Simulation summary

Within r2SCAN molecular dynamics, the recoil ejection of GeF from the surface of fluorinated rutile GeO2(110), with 5.6 terminal F and 5.6 bridging F per nm² (kick along the outward normal to the group GeF as a whole with ligands that it shared with its neighbours, which has 4 Ge-O, 1 Ge-F and 1 F-Ge bonds to the surface and whose Ge lies 1.96 Å below the highest atom, 1.07 nm² cell at 0 K, one trajectory after a recoil of 18.0 eV, the departing fragment being the kicked atoms with any ligands that hung on them, less any that have broken away) is found to have a peak restoring force F_max on the ejecting fragment of 8.77 eV/Å and a rise of the departing fragment at the greatest force of 0.61 Å.

The recoil ejection of HfBr from the surface of hydroxylated monoclinic HfO2(001), with 7.6 bridging OH per nm², then modified (OH replaced by Br: 5.7 per nm²) (kick along the outward normal to the group HfBr as a whole with ligands that it shared with its neighbours, which has 4 Hf-O, 1 Hf-Br and 1 Br-Hf bonds to the surface and whose Hf lies 2.67 Å below the highest atom, 1.06 nm² cell at 0 K, one trajectory after a recoil of 15.82 eV, the departing fragment being the kicked atoms with any ligands that hung on them, less any that have broken away) was studied in r2SCAN molecular dynamics (remark: may be off, as the trajectory didn't conserve energy well), where its peak restoring force F_max on the ejecting fragment equals 6.34 eV/Å and its rise of the departing fragment at the greatest force equals 0.83 Å.